gas-phase dissociation PhCOOH → C7H5O (SMILES O=[C]c1ccccc1) + OH, parent molecule: benzoic acid | PBE0-D3(BJ)//ωB97X-D3(BJ) (remark: not checked against measurements) | bond dissociation energy D_0: 4.61 eV
orthorhombic Hf0.5Zr0.5O2(100)/amorphous SiO2 stack, Si atom (bonded to 3 O at 1.62 to 1.71 Å and 1 Hf at 2.99 Å; 1.3 Å from the defect's centre; 0.4 Å into the amorphous SiO2 from the interface) at an O vacancy (charge 0; 0.3 Å into the orthorhombic Hf0.5Zr0.5O2 from the interface) in a stack | r2SCAN ΔSCF on HSE06 geometries (remark: atoms' shifts narrowly missed their lab check; one small model of the interface; the alloy is an ordered stand-in; the frozen core made Si's shifts 12% too large in test molecules) | Si 2p core-electron binding energy shift (ΔCEBE), zeroed at the interior average of the amorphous SiO2 film without the defect: -1.94 eV
Si-doped t-ZrO2 (P42/nmc, 6.25% Si on cation sites), Zr30Si2O64 SQS supercell, one configuration, matched to the polar phase's (001) plane at +2% biaxial strain, own lowest-energy orientation | HSE06 on r2SCAN+rVV10 geometries (remark: the same calculation in r2SCAN+rVV10 missed its lab check; the tetragonal cell is distorted, and is tetragonal only on average) | energy relative to the monoclinic film: 43.2 meV per formula unit
polar o-ZrO2 with 3.12% of the cations replaced by Ti, stress-free, Zr31TiO64 SQS supercell, one configuration | hybrid DFT (HSE06) | tr(ε^S)/3 (static, relative): 25.9 | low-frequency dielectric constant along [100], the long axis, at constant strain: 21.6 | strain-clamped static dielectric constant εbb: 27.9 | low-frequency dielectric constant along [001], the polar axis, at constant strain: 28.2
substitutional Pd at a top-layer Si site of the Si-terminated tetragonal MoSi2(112) surface | r2SCAN+rVV10 on rescaled rev-vdW-DF2 geometries (remark: the same calculation in rev-vdW-DF2 missed its lab check on pure metals; metastable, as the impurity lies lower away from the site) | substitution energy E_sub (Pd on the Si site, elemental solid reference states): 0.45 eV | segregation energy E_seg with respect to the same type of site at a depth of 4.4 Å (negative if this site is favoured): -1.99 eV
reaction Ru(CH2CHCHCH)(PhEt)* → Ru(PhEt)* + CH2CHCHCH* on Ru(0001), PhEt: ethylbenzene | RPBE//rev-vdW-DF2 | energy barrier for the surface reaction from the adsorbed initial state: 0.12 eV
am-Ga2O3, O atom (bonded to 3 Ga; 3.39 Å from the defect) (the higher in coupling of 2 such) at an O vacancy (charge 0; the missing O was bonded to 3 Ga; nearest metals Ga at 1.7 Å, Ga at 1.9 Å, Ga at 3.1 Å, Ga at 3.2 Å and Ga at 3.7 Å) | DFT (r2SCAN) (remark: such values missed their lab check; a learned potential made the glass; includes a lasting rearrangement of the glass) | C_Q(¹⁷O): 6.12 MHz | asymmetry parameter η of the electric field gradient tensor: 0.23
aqueous conversion of [Sb(H2PO4)(OH)2(H2O)2] (roughly square pyramidal, singlet, ligand bound by 1 phosphoryl O, protonated at phosphoryl O ×2) to [Sb(H2PO4)(OH)2] (trigonal pyramidal, singlet, ligand bound by 1 phosphoryl O, protonated at phosphoryl O ×2), balanced by liquid water; ligand, in any protonation state: phosphate | r2SCAN-D4/SMD//B3LYP-D4 with no outer waters (remark: not checked against measurements) | ΔG° at 25 °C: -1.2 kJ mol⁻¹
amorphous SiO2 with 4.1 OH per nm², reaction [C5H13O2Si]* + Ru(chd)(CO)3 → [C5H13O2Si]Ru(chd)(CO)2* + CO (Ru(chd)(CO)3 = tricarbonyl(1,3-cyclohexadiene)ruthenium) at a full inhibitor layer of trimethoxy(propyl)silane (bound by Si(nPr)(OMe)3 + H* → SiC5H13O2* + CH4O; 2.8 per nm²), 1.45 nm² cell | r2SCAN+rVV10 (remark: an unconfirmed saddle; one patch of a glass that a learned potential made; the slab has a lower form) | transition-state Bader charge of the reacting O atom: -1.42 e | transition-state Bader charge of the reacting Ru atom: 0.79 e | transition-state Bader charge of the reacting C atom: 1.16 e
amorphous ternary oxide containing gallium and zinc in a mole ratio of 1 to 5, Zn atom (bonded to 4 O at 1.91 to 2.06 Å) (the lower in coupling of 2 such), defect-free, melt-quenched sample 2 | DFT (r2SCAN) (remark: such values missed their lab check; a learned potential made the glass) | nuclear quadrupole coupling constant C_Q of ⁶⁷Zn: -25.2 MHz | asymmetry parameter η of the electric field gradient tensor: 0.49
fcc Cu(111)–fcc Cu(111) contact with a bcc Ta(110) interlayer 7 monolayers thick, written from the bottom layer up, lattice-matched with 14:10:14 surface cells, strains up to 2.1%, close-packed rows misoriented by 9° at the lower interface and 9° at the upper, upper lead in the same crystal orientation as the lower | DFT (r2SCAN) (remark: an idealized interface) | net charge per unit area of the bottom Cu from Bader analysis: -3.9 e/nm² | areal Bader charge density of the Ta: 7.8 e/nm² | net Bader charge of the upper Cu normalised to interface area: -3.9 e/nm²
subsurface interstitial O under the Si-terminated CoSi2(111) surface, 2.0 O atoms/nm², most stable site 2.58 to 5.16 Å deep | rev-vdW-DF2 | max. host atom displacement: 0.52 angstrom | elastic strain energy stored in the host lattice: 2.05 eV
two-atom system of uncharged Mo and Hf in free space, state: lowest found, energy reference: free atoms | scalar-relativistic PBE0 (remark: not checked against measurements; lacks spin-orbit coupling, which matters here) | interatomic potential energy U(r) at r = 1.1 Å: 125.2 eV | interatomic potential energy U(r) at r = 1.2 Å: 75.19 eV | interatomic potential energy U(r) at r = 1.3 Å: 44.51 eV | interatomic potential energy U(r) at r = 1.4 Å: 25.56 eV | interatomic potential energy U(r) at r = 1.5 Å: 13.99 eV | interatomic potential energy U(r) at r = 1.6 Å: 7.173 eV
an antiparallel bilayer of CdBr2 on InSe in AbbA BaC stacking, sites lettered from the bottom, anions in capitals, strained to a common lattice | optB86b-vdW (remark: not checked against measurements) | computed band gap Eg: 1.51 eV
bimolecular oxidative-addition reaction between RhCl3(g) and H2(g) producing RhH2Cl3(g) | PBE0-D3(BJ) on a saddle from the learned potential OrbMol-v2 (remark: not checked against measurements; DFT didn't confirm this saddle; a ground state's spin is unsure; a far lower saddle may exist) | electronic energy of the transition state for step 1 of 2 on the singlet pathway relative to the separated reactants: -3.1 kJ mol⁻¹
gas-phase reaction CH3C(CH3)C(CH3)CH3 → CH3C(CH2)C(CH3)CH3 + H | a collision-limit estimate on ωB97M-V//PBE0-D3(BJ) with Lindemann falloff (remark: not checked against measurements) | log10 of the upper-bound first-order rate constant (s⁻¹) at 300 °C under 100 Pa of N2: -15.2
monoclinic (P21/c) ZrO2 with La on 6.25% of the cation sites, Y on 6.25% of the cation sites and compensating vacancies on 3.12% of the O sites, stress-free, one quasi-random Zr28La2Y2O62 cell | r2SCAN+rVV10 (remark: not checked against measurements) | shortest pseudocubic lattice parameter: 5.174 angstrom | length of the middle pseudocubic axis: 5.258 angstrom | largest pseudocubic lattice parameter: 5.316 angstrom
Al2O3 film on the Al0.25Ga0.75N(0001) substrate, O vacancy (charge +2; 0.8 Å into the amorphous Al2O3 from the interface at the Ga face (0001) of Al0.25Ga0.75N; nearest its centre are Al at 2.1 Å, O at 2.2 Å and Al at 2.2 Å) in a stack | PBEsol on HSE06 geometries (remark: atoms' shifts narrowly missed their lab check; one small model of the interface; the glass has partly ordered) | initial-state Al 2p binding energy shift due to the defect, for a single atom 2.1 Å from the defect centre: 1.07 eV | initial-state O 1s binding energy shift due to the defect, for a single atom 2.2 Å from the defect centre: 1.53 eV | initial-state Al 2p binding energy shift due to the defect, for a single atom 2.2 Å from the defect centre: 0.90 eV | initial-state Ga 2p binding energy shift due to the defect, for a single atom 2.2 Å from the defect centre: 1.71 eV | defect-induced O 1s core-level binding energy shift (initial-state approximation, single atom at 2.5 Å from the defect centre, lower-valued of 2 groups there): 1.06 eV | defect-induced initial-state O 1s binding-energy shift for one atom 2.5 Å from the defect center (higher-valued of 2 site types at that distance): 1.18 eV
clean W(110) surface, reaction [C5HF6O2]* + Mo(CO)6 → [C5HF6O2]Mo(CO)5* + CO at a full inhibitor layer of hexafluoroacetylacetone (enol) (bound by Hhfac → C5HO2F6* + ½ H2; 2.0 per nm²), slab cell with a surface area of 1.48 nm² | r2SCAN+rVV10 (remark: not checked against measurements; other bonds change too) | ΔEr for non-interacting reactants going to non-interacting products: -0.94 eV
an intermediate of the gas-phase oxidative addition RhCl(PF3) + SiH4 → RhH(SiH3)Cl(PF3), triplet, with both the old and the new bonds | PW6B95-D3(BJ)//ωB97X-D3(BJ) (remark: not checked against measurements) | relative enthalpy at 298 K (vs. separated reactants): -62.6 kJ mol⁻¹
a-InGaZnO4 obtained at a quenching rate of 270 K ps⁻¹, Zn atom (bonded to 4 O; 3.84 Å from the defect) at interstitial H (charge -1; as a hydroxyl; nearest metals Ga at 2.5 Å, In at 2.7 Å, Zn at 3.0 Å, In at 3.4 Å and In at 3.5 Å) | HSE06 on r2SCAN geometries (remark: such values missed their lab check; a learned potential made the glass; it may ionize in a larger cell; metals trap two of the electrons, and in HSE06 such forms are almost never as stable as charge +1) | nuclear quadrupole coupling constant C_Q of ⁶⁷Zn: -22.8 MHz
amorphous In-Ga-Zn-O (In:Ga:Zn = 1:3:2), O atom (bonded to 2 Ga and 1 Zn; 3.91 Å from the defect) at an O vacancy holding one H (charge -1; as H on metal; the missing O was bonded to 1 Ga and 3 Zn; nearest metals Ga at 1.6 Å, Zn at 1.6 Å, Ga at 2.0 Å, Ga at 3.2 Å and Ga at 3.3 Å) | DFT (r2SCAN) (remark: not checked against measurements; a learned potential made the glass; it may ionize in a larger cell; metals trap two of the electrons, and in HSE06 such forms are almost never as stable as charge +1; without the cell's charged background, about 0.2 eV higher per unit of positive charge; with the core hole its sign may differ) | O 1s BE shift (initial state only) vs. mean O BE of the defect-free film: -0.54 eV | initial-state contribution to the O 1s binding energy shift, referenced to the same atom with no defect present: -0.09 eV
β-Si3N4(0001) with 6.0 OH and 6.0 NH per nm², reaction O-H* + SiMe2(NMe2)2 → O-SiMe2(NMe2)* + HNMe2 (SiMe2(NMe2)2 = bis(dimethylamino)dimethylsilane), 1.50 nm² cell, gas at 10 Pa | transition-state theory on ωB97M-V//r2SCAN+rVV10 (remark: r2SCAN+rVV10 missed its lab check on sticking probabilities; a lower path may exist; the slab has a lower form) | activation energy of the reaction from the adsorbed state, from the local Arrhenius slope at 250 °C: 0.76 eV | log10(k/s⁻¹) from the adsorbed state at 250 °C: 4.1 | log10 kr (reverse reaction, kr in s⁻¹) at 250 °C: -5.5 | log10 γ (γ = reaction probability per collision) at 250 °C: -5.6
gas-phase ion-pair formation e⁻ + ZrCl3(StBu) → ZrCl2(StBu)⁺ + Cl⁻ + e⁻ | B2GP-PLYP-D3(BJ)//ωB97X-D3(BJ) (remark: not checked against measurements) | thermodynamic threshold energy at 0 K: 8.05 eV
the first transition state in the aqueous cleavage of the Si-Si bond of SiH(SiH3)2-SiH3 (a cluster model of silicon) by water, 3 further explicit waters, in pure water, direct path with no adduct; at this point: Si-O forms, Si-Si breaks and H transfer | B3LYP-D4/C-PCM | interatomic distance r(Si-Si) for the bond to the departing group: 3.079 angstrom | unsigned wavenumber of the imaginary mode: 84 cm^-1 | d(Si–O) of the forming bond: 1.718 angstrom | ∠(incoming group···central atom–leaving group): 80 °
wurtzite AlN with 8.33% Zn and 8.33% Zr on the cation sublattice, (0001)-oriented film at -3% biaxial strain, single Al40Zn4Zr4N48 special quasirandom structure | r2SCAN+rVV10 (remark: not checked against measurements) | stiffened longitudinal acoustic velocity along c: 10.28 km/s
gaseous SiMe2(acac), name: (acetylacetonato)dimethylsilicon | ωB97M-V//ωB97X-D3(BJ) (remark: not checked against measurements) | adiabatic IP: 5.40 eV
the gas-phase reaction MnCp(vtms)(CO)2 → MnCp(CO)2 + SiMe3(vinyl), vtms: vinyltrimethylsilane | PBE0-D3(BJ) | shortest Mn-C distance to the leaving ligand in the reactant: 2.121 angstrom | longest Mn-C(leaving ligand) distance in the reactant geometry: 2.158 angstrom | sum of Wiberg-Mayer bond orders to the leaving ligand: 0.85 | Bader charge of the leaving ligand in the reactant: -0.15 e | electronic dissociation energy to frozen fragments: 222 kJ mol⁻¹
amorphous ternary oxide containing indium and zinc in a mole ratio of 1 to 3, Zn atom (bonded to 4 O and 1 H; to 5 O without the defect; 1.92 Å from the defect) at interstitial H (charge -1; as H on metal; nearest metals Zn at 1.6 Å, Zn at 1.9 Å, In at 2.7 Å, Zn at 2.9 Å and Zn at 2.9 Å) | DFT (r2SCAN) (remark: such values missed their lab check; a learned potential made the glass; usually not the lowest form at this charge; includes a lasting rearrangement of the glass) | nuclear quadrupole coupling constant C_Q of ⁶⁷Zn: 17.4 MHz | asymmetry parameter η of the electric field gradient tensor: 0.85
MgAl2Si2 (P-3m1, no. 164), r2SCAN lattice parameters and atomic positions | DFT (r2SCAN) | Fermi velocity averaged over the Fermi surface: 4.69 ×10⁵ m/s
aqueous conversion of [Ga(C2H8N2)2(H2O)2]³⁺ (octahedral, singlet, ligand bound by 4 amine N) to [Ga(C2H9N2)2(OH)2(H2O)]³⁺ (trigonal bipyramidal, singlet, ligand bound by 2 amine N, protonated at amine N ×2), balanced by liquid water; ligand, in any protonation state: ethylenediamine | LC-ωPBE-D3(BJ)/SMD//B3LYP-D4 with no outer waters (remark: not checked against measurements) | ΔG° at 25 °C: 35.4 kJ mol⁻¹
(2×1)-reconstructed Si(100) surface with one Si–OH and one Si–H per dimer, all Si–OH on the same side of the row, In atom (bonded to 3 C, and to O of the surface) of intact adsorbed InMe3, adsorption density 0.85 nm⁻² | r2SCAN+rVV10 | d_min(In–C): 2.17 angstrom | maximum In–C bond length: 2.20 angstrom | In(adsorbate)-O(surface) bond distance: 2.36 angstrom | height h above the top non-H atom of the adsorbate-free slab: 1.9 angstrom